B7N3P2Sb2 (R3m) was studied in DFT-PBEsol (remark: without LO-TO splitting), where its ω_max(Γ) equals 1079 cm⁻¹.

RhRuScZr (F-43m) was studied in MACE-MPA-0 (machine-learned potential), where its bulk modulus B_0 equals 157 GPa.